Computed values

| Formula | Symmetry | Case | Functional | Remark | Result |
|---|---|---|---|---|---|
| RbBiZr<sub>2</sub>O<sub>6</sub> | P4/mmm, no. 123 | - | r2SCAN | - | calculated lowest direct bandgap 2.964 eV |
| W<sub>4</sub>S<sub>3</sub>Se<sub>4</sub>Te | Cm, no. 8 | - | PBE0@PBE | - | calculated band gap 2.0 eV |
| In3Te4 | R-3m | +1.6% biaxial strain in the (0001) plane | r²SCAN+rVV10 | - | density of states within about 0.2 eV of the Fermi energy 0.216 states/eV per atom |
| cubic perovskite EuNbO<sub>3</sub> | - | - | PBEsol | - | maximum site-projected spin moment 6.611 Bohr magnetons |
| MgCu<sub>2</sub>Se<sub>2</sub> | P-4m2, no. 115 | - | PBEsol | without LO-TO splitting | highest-frequency Γ mode without LO–TO splitting 287 1/cm |
| CsCo<sub>2</sub>As<sub>2</sub> | I4/mmm, no. 139 | - | PET-OMat-S (machine-learned potential) | - | cell volume per atom 22 Å^3/atom |
| Sr<sub>6</sub>SiGeO<sub>2</sub> | Imm2, no. 44 | - | HSE06@PBE | - | calculated band gap 0.8 eV |
| ScBi<sub>2</sub>GaO<sub>6</sub> | R-3, no. 148 | - | PBEsol | doubtful | CBM effective mass 0.53 m0 |
| zinc-blende ZnS | F-43m, no. 216 | shear strain of +1.2% between the [001] and [110] directions | PET-MAD-S 1.6+D3(BJ) (machine-learned potential) | - | strain energy E<sub>s</sub> 0.391 meV/atom; shear stress component 0.561 GPa |
| NbSeTe | P3m1 | - | LDA | doubtful: it includes the strain energy of another functional's geometry | formation energy per atom -0.6 eV atom⁻¹ |
| CoCu<sub>3</sub>Al<sub>3</sub> | Imm2, no. 44 | - | PBEsol | - | density of states within about 0.2 eV of the Fermi energy 0.392 states/eV per atom |
| RuCoSi<sub>2</sub> | P4/mmm, no. 123 | - | PBE | - | elastic Debye temperature θ<sub>D</sub> 467.2 K |
| HgMg<sub>3</sub>S<sub>3</sub>Se | P3m1, no. 156 | - | PET-OMat-S (machine-learned potential) | without LO-TO splitting | highest-frequency Γ mode without LO–TO splitting 355 1/cm |
| Hg4S2SeTe | P3m1 | - | PET-MAD-S 1.6 (machine-learned potential) | - | formation energy per atom -0.2 eV atom⁻¹ |
| Al4AsSb3 | I-42m | -1.2% biaxial strain in the (001) plane | SCAN | - | CBM effective mass 0.32 m0 |
| HfZrO<sub>4</sub> | P-4m2, no. 115 | - | HSE06@PBE | - | calculated band gap 6.3 eV |